DFT results

At the r2SCAN with HSE06's shift level, amorphous indium magnesium gallium tin oxide (Mg/(In+Mg+Ga+Sn) = 0.22, Ga/(In+Mg+Ga+Sn) = 0.1, Sn/(In+Mg+Ga+Sn) = 0.1) (remark: a learned potential made the glass) shows a real part of the refractive index at 633 nm of 2.038. According to r2SCAN with HSE06's shift, amorphous Sb-Se-Ge (36 at.% Se and 13 at.% Ge, balance Sb) (remark: a learned potential made the glass; this method failed a lab check: Tauc gap, between like materials) has a calculated Tauc band gap of 0.622 eV. According to r2SCAN with HSE06's shift, amorphous Si:H (27 at.% H, density 2.134 g/cm³) (remark: a learned potential made the glass; this method failed a lab check: refractive index) has a real part of the refractive index at 633 nm of 3.633. According to r2SCAN, amorphous Si-N-O (39 at.% N and 8 at.% O, balance Si, density 2.537 g/cm³) (remark: a learned potential made the glass) has an ε(0) of 9.79. At the r2SCAN with HSE06's shift level, amorphous Sn36In35Zr17Zn12 oxide (remark: a learned potential made the glass) shows a real part of the refractive index at 633 nm of 2.076. At the r2SCAN+rVV10 level, amorphous As31Ge14Se43S12 (remark: a learned potential made the glass) shows a density ρ of 4.088 g cm⁻³, an elastic modulus (E) of 17.4 GPa, a mean coordination number of 2.58, a mean bond length of 2.391 Å and a formation energy of -0.103 eV per atom. At the r2SCAN with HSE06's shift level, amorphous Al63Hf27Y10 oxide (remark: a learned potential made the glass) shows a calculated Tauc band gap of 5.83 eV and a real part of the refractive index at 633 nm of 1.834. According to r2SCAN, amorphous gallium tin oxide (Ga0.78Sn0.22O1.61) (remark: a learned potential made the glass) has an ε(0) of 12.5. According to r2SCAN, amorphous Hf54Ta32Ti14 oxide (remark: a learned potential made the glass) has an ε(0) of 19.6. At the r2SCAN with HSE06's shift level, amorphous Te-S-In (30 at.% S and 18 at.% In, balance Te) (remark: a learned potential made the glass) shows a real part of the refractive index at 1550 nm of 4.023. According to r2SCAN with HSE06's shift, amorphous Ge43Ag19Te38 (remark: a learned potential made the glass) has a real part of the refractive index at 1550 nm of 5.062. According to r2SCAN, amorphous aluminum hafnium oxide (Hf/(Al+Hf) = 0.49) (remark: a learned potential made the glass) has an ε(0) of 13.8. At the r2SCAN level, amorphous Si15Se71S14 (remark: a learned potential made the glass) shows an ε(0) of 6.44. At the r2SCAN+rVV10 level, amorphous Ti-doped ZrO2 (16 cation % Ti) (remark: a learned potential made the glass) shows a density ρ of 5.261 g cm⁻³, an elastic modulus (E) of 132 GPa, an average cation coordination number of 6.42, a mean bond length of 2.106 Å and a formation energy of -3.60 eV per atom. According to r2SCAN with HSE06's shift, amorphous Ge-S-Te (35 at.% S and 15 at.% Te, balance Ge) (remark: a learned potential made the glass; this method failed a lab check: Tauc gap, between like materials) has a calculated Tauc band gap of 0.832 eV. According to r2SCAN, amorphous SiLaON (30.8 at.% Si, 8.7 at.% La, 32.1 at.% O and 28.4 at.% N) (remark: a learned potential made the glass) has an ε(0) of 11.0.